Simulation summary

α-Al2O3, silver atom occupying an aluminum lattice site (Ag_Al), μ_tot(q = +2) = 0 μB, μ_tot(q = +1) = 1 μB
functional: DD-r2SCAN
remark: a lower electronic state was found; such values missed their lab check
full width at half maximum of the emission band at 0 K for electron capture at charge +2: 0.75 eV

monoclinic HfO2, lutetium–vacancy defect pair (Lu_Hf–v_O), O sublattice position coordinated by 3 Hf atoms, mean separation 2.08 Å, total spin magnetization 0 μB (charge state +1), 1 μB (charge state 0), metastable state of the 0 defect
functional: DD-r2SCAN
remark: such values missed their lab check
full width at half maximum of the emission band at 0 K for electron capture at charge +1: 0.52 eV

Si, fluorine–oxygen defect pair (F_i–O_i), total magnetic moment 1 μB for q = 0 and 0 μB for q = -1, metastable configuration at q = -1
functional: HISS
remark: one charge is never the lowest (negative U); one charge would lose its carrier to a band; such values missed their lab check
emission FWHM at 0 K for hole capture in charge state -1: 0.17 eV